Simulation summary

Formula  Symmetry  Functional  Result
orthorhombic BaSr2Ga2  No. 36  r2SCAN+rVV10  elastic constant C44 10.0 GPa; elastic constant C55 15.6 GPa; elastic constant C66 3.5 GPa
Sr3ZnAl3Ge2  P-62m  r²SCAN  elastic constant C11 75.9 GPa; elastic constant C12 37.9 GPa; elastic constant C13 34.2 GPa; elastic constant C33 100 GPa; elastic constant C44 49.6 GPa
orthorhombic ZrTaSi  No. 62  r²SCAN  elastic constant C11 286 GPa; elastic constant C12 136 GPa; elastic constant C13 90.0 GPa; elastic constant C22 246 GPa; elastic constant C23 110 GPa; elastic constant C33 334 GPa
monoclinic C3H2AgN3O3  No. 14  r2SCAN+rVV10  elastic constant C46 11.6 GPa
tetragonal Ti2CoSi2  No. 127  r²SCAN  elastic constant C11 308 GPa; elastic constant C12 124 GPa; elastic constant C13 107 GPa; elastic constant C33 299 GPa; elastic constant C44 142 GPa; elastic constant C66 152 GPa
orthorhombic Cu5AgZn6  No. 65  r²SCAN  elastic constant C44 83.3 GPa; elastic constant C55 87.5 GPa; elastic constant C66 44.3 GPa
Ta4Nb5  P-3m1  r²SCAN  elastic constant C11 254 GPa; elastic constant C12 153 GPa; elastic constant C13 162 GPa; elastic constant C33 238 GPa; elastic constant C44 53.0 GPa; elastic constant C14 7.8 GPa
TiRuIrAl  F-43m  r²SCAN  elastic constant C11 453 GPa; elastic constant C12 142 GPa; elastic constant C44 145 GPa
cubic Ti3NbN4  No. 221  r²SCAN  elastic constant C11 646 GPa; elastic constant C12 134 GPa; elastic constant C44 156 GPa
monoclinic La3Pd2Sn4  No. 12  r²SCAN  elastic constant C46 3.1 GPa
triclinic C14H10N2O  No. 2  r2SCAN+rVV10  elastic constant C24 3.8 GPa; elastic constant C25 -1.2 GPa; elastic constant C26 1.1 GPa; elastic constant C34 0.4 GPa; elastic constant C35 -3.1 GPa; elastic constant C36 -0.7 GPa
Y5AgSe4  C2/m  r²SCAN  elastic constant C11 112 GPa; elastic constant C12 67.2 GPa; elastic constant C13 43.6 GPa; elastic constant C22 130 GPa; elastic constant C23 34.5 GPa; elastic constant C33 134 GPa